Crystal; Space group; Method; Average DOS within approximately ±0.2 eV of the Fermi level [states/eV per atom]
Ti-Rh-Al compound TiRh2Al3; No. 123; MS-PBEl; 0.400